Simulation summary

Ti4V3MoN4 [Pmm2], S substituting for N (site 2 of 4), 25% S; PBEsol; DOS within ~0.4 eV of E<sub>F</sub> 0.806 states/eV per atom
NaCl-type lutetium monobismuthide, Hf<sub>Lu</sub> center, 25% Hf; PBEsol; DOS within ~0.4 eV of E<sub>F</sub> 0.318 states/eV per atom
C15 Ni<sub>2</sub>Ca; PBE; DOS within ~0.4 eV of E<sub>F</sub> 0.797 states/eV per atom
trigonal Ga<sub>2</sub>InAs<sub>2</sub>Sb [P3m1], Se<sub>Sb</sub> center, 1 in 4; PBE; DOS within ~0.4 eV of E<sub>F</sub> 0.120 states/eV per atom
Zr2Mo2S7Br [P3m1], middle pair; revPBE (remark: doubtful); DOS within ~0.4 eV of E<sub>F</sub> 0.367 states/eV per atom
tetragonal CoFeB<sub>2</sub> [I-4m2], Cu<sub>Co</sub> center, 25% Cu; AM05; DOS within ~0.4 eV of E<sub>F</sub> 0.559 states/eV per atom; spin polarization P close to the Fermi level -38.74 %; total magnetization of the cell 4.446 μ_B; largest local spin magnetic moment μ<sub>spin</sub> 1.152 μ_B
CdI2-type palladium ditelluride, under +0.8% of biaxial strain in the (0001) plane; PBE; DOS within ~0.4 eV of E<sub>F</sub> 0.431 states/eV per atom
tetragonal Ni<sub>2</sub>HfSi<sub>2</sub> [I4/mmm], Ti<sub>Hf</sub> center, 1 in 5; r²SCAN+rVV10; DOS within ~0.4 eV of E<sub>F</sub> 0.530 states/eV per atom